Calculated properties

ordered FeGe0.5Si0.5 in P2_1, #4 / r²SCAN / volume 12 Å³/atom
Mo3B in P6322 / r²SCAN / formation energy 0.0 eV/atom
Cl7CsNa2Pb2 in I4/mmm, #139 / r²SCAN / calculated band gap 2.7 eV
Gd6Mg2Zn in I4/mmm, #139 / PBE / volume 29 Å³/atom
FFeNaO4P in C2/c, #15 / r2SCAN+U / density 3.53 g/cm³
C4Cl6N2 in C2/m, #12 / r2SCAN+D4 / density 1.59 g/cm³
CsPS4Sr in P2_1/m, #11 / PBE / formation energy -1.2 eV/atom
Au15Cs2Mn2 in R-3m, #166 / r²SCAN / magnetic moment 0.0 μB/atom
MnPZr in Pnma, #62 / r²SCAN / volume 15 Å³/atom
Cl2HLuO in P2_1/m, #11, start: r²SCAN / GW (G0W0 from r2SCAN) / calculated band gap 7.6 eV
TiNbAl6 in P4/mmm / r²SCAN / magnetic moment 0.0 μB/atom
Y2Te3 in Fddd / r²SCAN / magnetic moment 0.0 μB/atom
Ba2ClN in R-3m, #166 / PBE / formation energy -1.4 eV/atom
LuPt2Si2 in Fmmm, #69 / r²SCAN / density 12.25 g/cm³ / cohesive energy 6.04 eV/atom / states at Fermi level 0.35 per eV per atom
F6PdTl in P4_2/m, #84 / r²SCAN / formation energy -1.7 eV/atom
MgNiP in P2_13, #198 / r²SCAN / volume 15 Å³/atom
CeH2O6P2 in P-3m1, #164 / r2SCAN+rVV10 / magnetic moment 0.0 μB/atom
CrF3K in I4/mcm, #140, start: HSE06 / spin-polarised G0W0 from HSE06 (with PBEsol+U's spin-orbit coupling added) / band gap by G0W0 from HSE06 with spin-orbit coupling 5.38 eV / splitting of the conduction edge between the spins by G0W0 from HSE06 with spin-orbit coupling 0.00 eV / margin from the conduction edge up to the lowest empty d level by G0W0 from HSE06 with spin-orbit coupling 1.10 eV
KBiHf2O6 in Pmn21 / PBE / density 8.10 g/cm³ / energy above competing phases 4 meV/atom / cohesive energy 6.12 eV/atom
AgAu2SI in P21 / HSE06 / calculated least direct gap 1.91 eV
LiCoNi3Si3 in R3 / PBE / magnetic moment 0.0 μB/atom
AsLiMnPd in Cmme, #67 / r²SCAN / magnetic moment 0.0 μB/atom
GdScB4C4 in P4/m / r²SCAN / volume 10 Å³/atom
Ca3LiMg in R-3m, #166 / r2SCAN+rVV10 / density 1.48 g/cm³ / energy above competing phases 35 meV/atom / cohesive energy 2.03 eV/atom / states at Fermi level 0.75 per eV per atom